First-principles data

compound; system; method; remark; core-level Hf 4f7/2 binding-energy shift (relative to the substrate's own line) [eV]
hydroxylated monoclinic HfO2(-111) slab carrying 2.3 terminal OH groups, 2.3 bridging OH groups and 2.3 H2O molecules per square nanometer of surface; "surface Hf atom (bonded to 6 O, and to N of the adsorbate; 1.9 Å below the adsorbate-free surface's top heavy atom) beside intact adsorbed Hf(NMe2)4, coverage 0.76 per nm²"; HSE06 ΔSCF on r²SCAN+rVV10 geometries; "its lab check passed, but had no case like this; at best metastable, as a reacted form is lower; a bond of the surface opens; less sure for a transition metal in a compound"; 0.11